DFT results

According to rev-vdW-DF2, ZrCl3 adsorbed on Al-terminated D023-ZrAl3(110) has a shortest bond from adsorbate Zr to surface Zr of 2.96 Å, a shortest bond from adsorbate Zr to surface Al of 3.04 Å, a shortest bond from adsorbate Cl to surface Al of 2.42 Å and a longest Zr-Cl bond length within the adsorbate of 2.53 Å.